Calculated properties

hybrid DFT (HSE06) run on C₂H₃KN₁₀O₃ [P2₁/c] finished: calculated smallest direct gap = 4.38 eV, calculated E_g (with SOC) = 4.31 eV